MoO₂F₂ [No. 26] | r2SCAN+rVV10 | in-plane electron effective mass: 0.89 m0 | m*_DOS (electrons): 4.6 m0 | Nc at 300 K: 2.5e+20 cm^-3 | splitting between the lowest and second-lowest conduction bands: 0.47 eV | hole eff. mass: 1.9 m0 | in-plane hole effective mass: 1.3 m0
MnTi2S6 [C2/m] | r2SCAN+rVV10 | in-plane electron effective mass: 0.59 m0 | m*_DOS (electrons): 2.5 m0 | Nc at 300 K: 9.7e+19 cm^-3 | spacing of the two lowest conduction bands in the spin channel of the CBM: 0.11 eV | hole eff. mass: 0.30 m0 | in-plane hole effective mass: 0.20 m0
InIrF₆ [No. 12] | r2SCAN+rVV10 | in-plane electron effective mass: 0.75 m0 | m*_DOS (electrons): 1.0 m0 | Nc at 300 K: 2.6e+19 cm^-3 | splitting between the lowest and second-lowest conduction bands: 0.81 eV | hole eff. mass: 11 m0 | in-plane hole effective mass: 8.8 m0
LiNO₂·H₂O [No. 14] | r2SCAN+rVV10 | in-plane electron effective mass: 6.3 m0 | m*_DOS (electrons): 8.9 m0 | Nc at 300 K: 6.6e+20 cm^-3 | splitting between the lowest and second-lowest conduction bands: 0.00 eV | hole eff. mass: 7.9 m0 | in-plane hole effective mass: 5.8 m0
Co(SH)S [No. 11] | r2SCAN+rVV10 | in-plane electron effective mass: 0.48 m0 | m*_DOS (electrons): 1.2 m0 | Nc at 300 K: 3.1e+19 cm^-3 | splitting between the lowest and second-lowest conduction bands: 0.37 eV | hole eff. mass: 2.0 m0 | in-plane hole effective mass: 1.7 m0
HfSnS₄ [No. 12] | r2SCAN+rVV10 | in-plane electron effective mass: 0.31 m0 | m*_DOS (electrons): 0.96 m0 | Nc at 300 K: 2.3e+19 cm^-3 | splitting between the lowest and second-lowest conduction bands: 2.00 eV | hole eff. mass: 0.87 m0 | in-plane hole effective mass: 2.9 m0
Ga2ZrF6 [C2/m] | r2SCAN+rVV10 | in-plane electron effective mass: 0.63 m0 | m*_DOS (electrons): 1.3 m0 | Nc at 300 K: 3.7e+19 cm^-3 | splitting between the lowest and second-lowest conduction bands: 0.68 eV | hole eff. mass: 0.70 m0 | in-plane hole effective mass: 0.47 m0
AuAsSe [No. 14] | r2SCAN+rVV10 | in-plane electron effective mass: 0.15 m0 | m*_DOS (electrons): 0.35 m0 | Nc at 300 K: 5.3e+18 cm^-3 | splitting between the lowest and second-lowest conduction bands: 0.50 eV | hole eff. mass: 0.54 m0 | in-plane hole effective mass: 0.49 m0
MgGeS₃ [No. 14] | r2SCAN+rVV10 | in-plane electron effective mass: 0.38 m0 | m*_DOS (electrons): 0.48 m0 | Nc at 300 K: 8.3e+18 cm^-3 | splitting between the lowest and second-lowest conduction bands: 0.07 eV | hole eff. mass: 1.4 m0 | in-plane hole effective mass: 0.98 m0
GdTeBr [No. 59] | r2SCAN+rVV10 | in-plane electron effective mass: 2.5 m0 | m*_DOS (electrons): 4.3 m0 | Nc at 300 K: 2.2e+20 cm^-3 | spacing of the two lowest conduction bands in the spin channel of the CBM: 0.00 eV | hole eff. mass: 0.61 m0 | in-plane hole effective mass: 0.41 m0
Li₂HPO₃·H₂O [No. 14] | r2SCAN+rVV10 | in-plane electron effective mass: 2.0 m0 | m*_DOS (electrons): 2.0 m0 | Nc at 300 K: 7e+19 cm^-3 | splitting between the lowest and second-lowest conduction bands: 0.00 eV | hole eff. mass: 3.8 m0 | in-plane hole effective mass: 9.8 m0
LaSbS₃ [No. 14] | r2SCAN+rVV10 | in-plane electron effective mass: 1.2 m0 | m*_DOS (electrons): 3.8 m0 | Nc at 300 K: 1.8e+20 cm^-3 | splitting between the lowest and second-lowest conduction bands: 0.00 eV | hole eff. mass: 0.72 m0 | in-plane hole effective mass: 0.77 m0
SnGeS₂ [No. 6] | r2SCAN+rVV10 | in-plane electron effective mass: 0.43 m0 | m*_DOS (electrons): 0.35 m0 | Nc at 300 K: 5.1e+18 cm^-3 | splitting between the lowest and second-lowest conduction bands: 0.84 eV | hole eff. mass: 0.36 m0 | in-plane hole effective mass: 0.44 m0
KOsH2Br8 [P-1] | r2SCAN+rVV10 | in-plane electron effective mass: 12 m0 | m*_DOS (electrons): 8.3 m0 | Nc at 300 K: 6e+20 cm^-3 | spacing of the two lowest conduction bands in the spin channel of the CBM: 0.00 eV | hole eff. mass: 2.4 m0 | in-plane hole effective mass: 2.1 m0
SrCu2F8 [C2/m] | r2SCAN+rVV10 | in-plane electron effective mass: 2.2 m0 | m*_DOS (electrons): 2.9 m0 | Nc at 300 K: 1.2e+20 cm^-3 | splitting between the lowest and second-lowest conduction bands: 0.16 eV | hole eff. mass: 3.6 m0 | in-plane hole effective mass: 40 m0
ErBiCl6 [C2] | r2SCAN+rVV10 | in-plane electron effective mass: 4.1 m0 | m*_DOS (electrons): 6.4 m0 | Nc at 300 K: 4e+20 cm^-3 | splitting between the lowest and second-lowest conduction bands: 0.21 eV | hole eff. mass: 3.3 m0 | in-plane hole effective mass: 3.5 m0
NiFeCl6 [C2/m] | r2SCAN+U+rVV10 | in-plane electron effective mass: 3.7 m0 | m*_DOS (electrons): 5.7 m0 | Nc at 300 K: 3.4e+20 cm^-3 | spacing of the two lowest conduction bands in the spin channel of the CBM: 2.29 eV | energy distance to the bottom of the conduction band of opposite spin: 1.24 eV | hole eff. mass: 1.3 m0
MoO(P2O7) [C2/m] | r2SCAN+rVV10 | in-plane electron effective mass: 0.88 m0 | m*_DOS (electrons): 3.5 m0 | Nc at 300 K: 1.6e+20 cm^-3 | splitting between the lowest and second-lowest conduction bands: 0.00 eV | hole eff. mass: 7.7 m0 | in-plane hole effective mass: 5.2 m0
AlCrO₂Cl₂ [No. 25] | r2SCAN+U+rVV10 | in-plane electron effective mass: 2.5 m0 | m*_DOS (electrons): 5.2 m0 | Nc at 300 K: 3e+20 cm^-3 | spacing of the two lowest conduction bands in the spin channel of the CBM: 0.00 eV | hole eff. mass: 1.4 m0 | in-plane hole effective mass: 0.94 m0
AgTe₂F₉ [No. 2] | r2SCAN | in-plane electron effective mass: 8.0 m0 | m*_DOS (electrons): 11 m0 | Nc at 300 K: 8.6e+20 cm^-3 | splitting between the lowest and second-lowest conduction bands: 0.01 eV | hole density-of-states effective mass: 30 m0 | 300 K effective density of valence-band states NV: 4.2e+21 cm^-3
Pb₂CdO₂F₂ [No. 12] | r2SCAN+rVV10 | in-plane electron effective mass: 0.51 m0 | m*_DOS (electrons): 0.79 m0 | Nc at 300 K: 1.8e+19 cm^-3 | splitting between the lowest and second-lowest conduction bands: 1.11 eV | hole eff. mass: 3.7 m0 | in-plane hole effective mass: 5.8 m0
ZnPSeS₂ [No. 12] | r2SCAN+rVV10 | in-plane electron effective mass: 0.23 m0 | m*_DOS (electrons): 0.30 m0 | Nc at 300 K: 4.2e+18 cm^-3 | splitting between the lowest and second-lowest conduction bands: 1.03 eV | hole eff. mass: 0.72 m0 | in-plane hole effective mass: 0.50 m0
AuAlSe₂ [No. 5] | r2SCAN+rVV10 | in-plane electron effective mass: 0.35 m0 | m*_DOS (electrons): 0.54 m0 | Nc at 300 K: 1e+19 cm^-3 | splitting between the lowest and second-lowest conduction bands: 0.06 eV | hole eff. mass: 1.9 m0 | in-plane hole effective mass: 1.4 m0
AlOCl [Pmmn] | r2SCAN+rVV10 | in-plane electron effective mass: 0.39 m0 | m*_DOS (electrons): 0.40 m0 | Nc at 300 K: 6.2e+18 cm^-3 | splitting between the lowest and second-lowest conduction bands: 1.08 eV | hole eff. mass: 1.9 m0 | in-plane hole effective mass: 1.4 m0
alpha-VTeO₄ [No. 14] | r2SCAN+U+rVV10 | in-plane electron effective mass: 2.8 m0 | m*_DOS (electrons): 3.4 m0 | Nc at 300 K: 1.5e+20 cm^-3 | spacing of the two lowest conduction bands in the spin channel of the CBM: 0.00 eV | energy distance to the bottom of the conduction band of opposite spin: 0.31 eV | hole eff. mass: 5.6 m0
CuSO4 [Pban] | r2SCAN+rVV10 | in-plane electron effective mass: 6.1 m0 | m*_DOS (electrons): 9.3 m0 | Nc at 300 K: 7.1e+20 cm^-3 | spacing of the two lowest conduction bands in the spin channel of the CBM: 0.00 eV | hole eff. mass: 5.0 m0 | in-plane hole effective mass: 3.7 m0
Hg(PF₆)I [No. 1] | r2SCAN+rVV10 | in-plane electron effective mass: 0.36 m0 | m*_DOS (electrons): 0.80 m0 | Nc at 300 K: 1.8e+19 cm^-3 | splitting between the lowest and second-lowest conduction bands: 4.50 eV | hole eff. mass: 4.4 m0 | in-plane hole effective mass: 2.9 m0
C6H4N3NaO3S [P21/c] | r2SCAN+rVV10 | in-plane electron effective mass: 4.3 m0 | m*_DOS (electrons): 3.8 m0 | Nc at 300 K: 1.8e+20 cm^-3 | splitting between the lowest and second-lowest conduction bands: 0.00 eV | hole eff. mass: 17 m0 | in-plane hole effective mass: 12 m0
CuCd₃Cl₈ [No. 12] | r2SCAN+rVV10 | in-plane electron effective mass: 7.1 m0 | m*_DOS (electrons): 4.2 m0 | Nc at 300 K: 2.1e+20 cm^-3 | spacing of the two lowest conduction bands in the spin channel of the CBM: 2.85 eV | hole eff. mass: 3.1 m0 | in-plane hole effective mass: 2.9 m0
PbO₂ [No. 11] | r2SCAN+rVV10 | in-plane electron effective mass: 8.3 m0 | m*_DOS (electrons): 6.1 m0 | Nc at 300 K: 3.8e+20 cm^-3 | spacing of the two lowest conduction bands in the spin channel of the CBM: 0.00 eV | hole eff. mass: 3.0 m0 | in-plane hole effective mass: 5.1 m0
ZrSe₃ [No. 63] | r2SCAN+rVV10 | in-plane electron effective mass: 0.27 m0 | m*_DOS (electrons): 1.3 m0 | Nc at 300 K: 3.5e+19 cm^-3 | splitting between the lowest and second-lowest conduction bands: 0.23 eV | hole eff. mass: 0.74 m0 | in-plane hole effective mass: 0.54 m0
Y₂OBr₃ [No. 12] | r2SCAN+rVV10 | in-plane electron effective mass: 1.8 m0 | m*_DOS (electrons): 2.6 m0 | Nc at 300 K: 1e+20 cm^-3 | splitting between the lowest and second-lowest conduction bands: 0.54 eV | hole eff. mass: 13 m0 | in-plane hole effective mass: 9.3 m0